Simulation summary

r2SCAN gives Ca3La6BC2Ge3 (C2/m) a ⟨d⟩ from the Ge site to its 12 NNs of 3.611 Å. r2SCAN gives NbMo2Pt2Ge6 (Cm) a ⟨d⟩ from the Ge site to its 12 NNs of 2.874 Å.